WC run on InAl3P4 [I4/mmm, #139] finished: electronic DOS in a window of about ±0.2 eV centered on the Fermi energy = 0.428 states/eV per atom
DFT-HSE06 run on AgAl2Se4 [P-42m, #111] finished: wavenumber of the lowest-lying optical phonon at the Brillouin zone centre (negative if imaginary) = 54.10 cm^-1
DFT-r2SCAN run on TaCo [R-3m, #166] finished: crystallographic density Dx = 13.34 g/cc, mean NN distance = 2.655 Å, lattice parameter along the a axis = 2.888 Å, c-axis length = 12.40 Å, shortest Co nearest-neighbor distance = 2.655 Å
DFT-PBEsol run on PbSrTi2O6 [P4/mmm] finished: theoretical band-gap energy = 1.91 eV; vs observed: Pb0.5Sr0.5TiO3 (alloy): optical gap = 3.55 eV (film)
HSE06+D3 run on arsenic triselenide [C2/m, #12], at 3 GPa finished: theoretical Eg (direct) = 1.014 eV, directionally averaged hole effective mass (harmonic mean) = 0.270 m_0; vs observed: As2Se3 (phase not stated) at ambient pressure: smallest direct gap = 2.2 eV (single crystal, optical absorption and photoconduction)
revTPSS run on InTlF6 [R-3], on the lattice of BiTlF6 finished: conduction-band effective mass = 0.50 m_0
DFT-PBEsol run on L10 MnPd [P4/mmm] (remark: not the ground state; without LO-TO splitting) finished: top zone-centre optical mode = 222 cm^-1
PBEsol+D4 run on C3H3BrO2 [Cmc2_1, #36], at 3 GPa (remark: doubtful) finished: conduction-band effective mass = 2.27 m_0
DFT-r2SCAN run on TiOsFeAl [F-43m] finished: total magnetic moment per atom = 0.24 μ_B/atom
DFT-r2SCAN run on AlGa3O6 [R3, #146], +3% biaxial strain in the (0001) plane finished: directionally averaged hole effective mass (harmonic mean) = 1.675 m_0, E(ε) − E(0) = 25.74 meV atom⁻¹, mean biaxial stress (tension positive) = 14.28 GPa
HSEsol run on Ga2Al2NSb3 [C2, #5] finished: theoretical Eg (direct) = 0.565 eV
PET-OMat-S (machine-learned potential) run on K2ScH5 [P4/mmm, #123] finished: elastic stiffness coefficient c44 = 5.38 GPa, Poisson's ratio from the Hill-averaged bulk and shear moduli = 0.259, longitudinal acoustic velocity (polycrystalline average) = 4.283 km/s, transverse sound velocity vt of the polycrystalline aggregate = 2.441 km/s, Debye characteristic temperature from elastic data = 298.1 K